Crystal; Space group; Method; Calculated band gap Eg [eV]
GeSi5; Cmc21; HSE06+D3; 0.9
Na15Mg4Al7Sn4O30; C2; hybrid DFT (HSE06); 5.5